- cubic KY$_{3}$F$_{10}$, point defect Y$_{\mathrm{i}}$: r2SCAN with HSE06 band edges transition level above valence band (0/-1) 8.81 eV, transition level below conduction band (0/-1) 0.36 eV
- (11-21)-oriented Y$_{3}$PdPt$_{2}$In$_{3}$ surface in P-62m, terminated by PdIn over Y and, on the other side, terminated by 2 Pt over 2 Y: r²SCAN mean surface energy 1.17 J/m², mean tensile surface stress averaged over directions 1.2 N/m